Computed values

Q: What does r2SCAN+rVV10 give for tetragonal Sr5Bi2OS (P4/mmm, tetragonal)?
A: The shear modulus is 29.7 GPa, the Young's modulus is 72.7 GPa, the Poisson ratio is 0.22, the density is 5.37 g/cm³, the hydrostatic bulk modulus is 43.9 GPa and the universal anisotropy index is 0.09.

Task: estimate the r2SCAN result for tetragonal Rh-Zn compound Rh4Zn (I4/m, tetragonal).
Answer: nearest neighbours (Rh–Zn) 2.66 Å

Q: What does r2SCAN+rVV10 give for monoclinic C3H12Ag2Br2N6S3 (P2/c, monoclinic)?
A: The energy above hull is 53 meV/atom, the cohesive energy is 3.82 eV/atom and the density is 2.89 g/cm³.

Q: What does r2SCAN give for tetragonal yttrium nickel zinc silicide Y2Ni4ZnSi3 (P-4m2, tetragonal)?
A: The electrons per atom (filled shells, Si 3p) is 3.2 and the band centre from the Fermi level (filled shells, Si 3p) is -3.40 eV.